Within HSE06, AuCl2 in P-1 is found to have a calculated band gap of 1.42 eV. Ca2ZnAsP in Cmc21 was studied in r²SCAN, where its mean Bader basin volume (Ca) equals 14.2 Å³, its mean Bader basin volume (Zn) equals 15.6 Å³, its mean Bader basin volume (As) equals 37.5 Å³ and its mean Bader basin volume (P) equals 32.1 Å³. Ti2Ni3Al in P4/mmm was studied in r²SCAN, where its permittivity at 633 nm (ε1) equals 6.2 and its permittivity at 633 nm (ε2) equals 9.4. TaPd2Pt8 in C2/m was studied in r²SCAN (remark: metallic, and in good metals electrons carry most of the heat), where its bulk over shear modulus equals 3.10, its longitudinal sound speed equals 4.31 km/s, its transverse sound speed equals 2.05 km/s, its mean sound speed equals 2.31 km/s, its Debye temperature equals 276 K and its minimum lattice thermal conductivity equals 0.76 W/(m K). Within HSE06, KUTiTe5 in Pmma is found to have a calculated band gap of 0.00 eV. KPaTe2 in R-3m was studied in r²SCAN+rVV10, where its band centre from the Fermi level (filled shells, Te 5s) equals -11.68 eV, its electrons per atom (filled shells, Te 5p) equals 4.5 and its band centre from the Fermi level (filled shells, Te 5p) equals -3.33 eV. Within r²SCAN+U, Cu3BrF4 in P-1 is found to have a volume of 14.4 Å³ per atom. Within r²SCAN, Mg2AuAs in Amm2 is found to have a nearest neighbours (Mg–Au) of 2.66 Å, a nearest neighbours (Au–As) of 2.67 Å and a nearest neighbours (Mg–As) of 2.71 Å. Sr3Si2As4 in C2/c was studied in r²SCAN+rVV10, where its shear modulus equals 33.0 GPa, its Young's modulus equals 80.6 GPa, its Poisson ratio equals 0.22, its density equals 4.27 g/cm³, its hydrostatic bulk modulus equals 48.3 GPa and its universal anisotropy index equals 0.59. GdNiB5O10 in P21/c was studied in r²SCAN+U, where its gap slope with pressure equals 13.2 meV/GPa, its calculated gap slope with log volume equals -2.17 eV, its calculated least direct gap slope with log volume equals -3.47 eV, its log moment slope with log volume equals 0.01 and its hydrostatic bulk modulus equals 164 GPa. (C6H10N2)Cl2 in P-1 was studied in r²SCAN+rVV10, where its electrons per atom (filled shells, C 2p) equals 2.8, its band centre from the valence band top (filled shells, C 2p) equals -4.55 eV, its electrons per atom (filled shells, H 1s) equals 0.6, its band centre from the valence band top (filled shells, H 1s) equals -6.46 eV, its electrons per atom (filled shells, N 2p) equals 3.9 and its band centre from the valence band top (filled shells, N 2p) equals -7.60 eV. LiHoSn in P63mc was studied in r²SCAN, where its unscreened plasma energy of free electrons equals 1.89 eV, its least unscreened plasma energy over polarisations equals 1.70 eV, its lowest plasmon equals 13.42 eV, its sunlight absorbed by an opaque piece equals 53 %, its daylight through a 10 nm film equals 28 % and its width of hyperbolic range equals 0.00 eV.